Simulation summary

[MACE-MPA-0 (machine-learned potential)] BeCdO2 (space group I-42d), -1% uniaxial strain along [100]: strain energy = 0.427 meV atom⁻¹, uniaxial stress (+ tensile, − compressive) = -1.252 GPa
[PBEsol] monoclinic Tl2HSBr (space group P21/m, #11), -1% uniaxial strain along [100]: strain energy = 0.131 meV atom⁻¹, uniaxial stress (+ tensile, − compressive) = -0.173 GPa